First-principles data

FeRu4In5 (space group P4/mmm, #123)
functional: SevenNet-l3i5 (machine-learned potential)
remark: without LO-TO splitting
highest zone-center phonon frequency: 197 cm⁻¹

Co2WSi3 (space group P-4m2, #115), biaxial ε_∥ = +0.8%, (001) plane
functional: r2SCAN
volume: 13.5 Å³ per atom

Nb5W4Co (space group P4/mmm, #123), biaxial ε_∥ = -1.5%, (100) plane
functional: HSE06
remark: not the ground state; doubtful
volume: 15.9 Å³ per atom

Cu2PbSe2Te (space group Imm2, #44)
functional: PET-OMat-S (machine-learned potential)
remark: without LO-TO splitting
highest zone-center phonon frequency: 197 cm⁻¹

MnFe14Co (space group Cmmm), +0.5% uniaxial strain along [100]
functional: PBEsol
density of states within about 0.4 eV of the Fermi level: 0.987 states/eV per atom
spin polarisation near the Fermi level: 31.27 %
largest spin moment on one atom: 2.297 μB
energy relative to the unstrained cell: 0.164 meV/atom
uniaxial stress, positive in tension: 1.028 GPa

Hf2ZrGeSe8 (space group Cmmm)
functional: PBEsol
volume: 25.2 Å³ per atom

SrCaIr3Rh (space group R3m, #160)
functional: r2SCAN
lattice constant a: 5.343 Å
lattice constant c: 13.44 Å
density: 12.10 g/cm³
mean distance to the nearest neighbour: 2.832 Å

BaNbSb2O8 (space group P-3m1, #164)
functional: MS-B86bl
theoretical band gap: 0.00 eV

Cr2Fe (space group Fmmm, #69)
functional: PBEsol+DMFT
theoretical band gap: 0.00 eV

Ni2AuCuIn2 (space group P3m1)
functional: PBEsol+DMFT
largest lasting moment of a d shell in the paramagnet: 0.085 μB
largest instantaneous moment of a d shell: 0.950 μB
mass enhancement of the quasiparticles: 1.288

Sc5Pb4 (space group C2/m, #12)
functional: LDA
density of states within about 0.2 eV of the Fermi level: 0.775 states/eV per atom

Sr2Fe2CP2 (space group C2/m, #12)
functional: MS-B86bl
density of states within about 0.2 eV of the Fermi level: 0.527 states/eV per atom

MgTi3Ru4 (space group R-3m)
functional: HSE06
theoretical band gap: 0.00 eV

YFeTl5 (space group I4/mmm, #139)
functional: MACE-MPA-0 (machine-learned potential)
volume: 25.4 Å³ per atom

FePbGe (space group Pbcm)
functional: r2SCAN
net magnetic moment: 0.82 μB per atom

CsKLaBiS4 (space group P2/m, #10)
functional: PBEsol+D3(BJ)
theoretical band gap: 2.00 eV